DFT results

TiWCSi (space group R3m) (+2.4% biaxial strain in the (0001) plane) was studied in DFT-PBEsol, where its D(E) averaged from about 0.2 eV below to about 0.2 eV above E_F equals 0.674 states/eV per atom, its Fermi velocity averaged over the Fermi surface equals 3.698 10⁵ m/s, its ΔE vs. the undeformed cell equals 9.557 meV per atom and its mean in-plane normal stress in the tension-positive convention equals 5.141 GPa.
Mn6GaGe (space group P-6m2) was studied in PBEsol+SOC, where its D(E) averaged from about 0.2 eV below to about 0.2 eV above E_F equals 0.893 states/eV per atom, its maximum atom-resolved spin moment equals 3.009 Bohr magnetons and its magnitude of the largest atomic orbital magnetic moment equals 0.006 Bohr magnetons.
In experiments on unstrained FePt3 (Pm-3m), the ordered moment is 3.3 μB (for Fe). FePt3 (space group I4/mmm) (biaxially strained by -0.75% in the (001) plane) was studied in HSE12s, where its D(E) averaged from about 0.2 eV below to about 0.2 eV above E_F equals 0.532 states/eV per atom, its spin polarization around the Fermi energy equals -42.36 % and its maximum atom-resolved spin moment equals 3.905 Bohr magnetons.
Within BEEF-vdW, NbNi8 (space group I4/mmm) is found to have a D(E) averaged from about 0.2 eV below to about 0.2 eV above E_F of 1.224 states/eV per atom, a spin polarization around the Fermi energy of -26.80 % and a maximum atom-resolved spin moment of 0.161 Bohr magnetons.
W3Au (space group Pm-3n) was studied in DFT-r2SCAN, where its D(E) averaged from about 0.2 eV below to about 0.2 eV above E_F equals 0.657 states/eV per atom.
ScV2In4 (space group I4/mmm) (at p = 8 GPa) was studied in DFT-r2SCAN, where its D(E) averaged from about 0.2 eV below to about 0.2 eV above E_F equals 0.539 states/eV per atom.
Within AM05, LuV2 (space group P6/mmm) is found to have a D(E) averaged from about 0.2 eV below to about 0.2 eV above E_F of 1.231 states/eV per atom and a Fermi velocity averaged over the Fermi surface of 2.321 10⁵ m/s.
Within DFT-r2SCAN, La2Ru2CPb2 (space group C2/m) is found to have a D(E) averaged from about 0.2 eV below to about 0.2 eV above E_F of 0.514 states/eV per atom.
Zr2Co3Ni (space group R-3m) was studied in BEEF-vdW, where its D(E) averaged from about 0.2 eV below to about 0.2 eV above E_F equals 1.317 states/eV per atom.
Within DFT-HSE06, NbPd (space group P4/mmm) is found to have a D(E) averaged from about 0.2 eV below to about 0.2 eV above E_F of 0.582 states/eV per atom and a Fermi velocity averaged over the Fermi surface of 7.411 10⁵ m/s.
Within HSE03, U2Zr (space group P6/mmm) is found to have a D(E) averaged from about 0.2 eV below to about 0.2 eV above E_F of 1.290 states/eV per atom and a Fermi velocity averaged over the Fermi surface of 2.776 10⁵ m/s.
Mo2RhAl (space group P4/mmm) was studied in DFT-PBEsol (remark: doubtful: the average over energy may be far from the value at the Fermi level itself, and can even change the other way), where its D(E) averaged from about 0.2 eV below to about 0.2 eV above E_F equals 0.698 states/eV per atom.